Calculated properties

compound & space group & case & method & remark & volume [Å³/atom] \\
\hline
tetragonal WPd3 & I4/mmm & at 10 GPa & r²SCAN & - & 14.2 \\
θ-manganese mononitride & I4/mmm & - & MACE-MPA-0 (machine-learned potential) & - & 9.1 \\
monoclinic elemental fluorine & C2/m & at 3 GPa & r²SCAN+D3(BJ) & doubtful & 11.6 \\
Cs2K2ZnBi2 & R-3m & - & HSE06 & - & 50.6 \\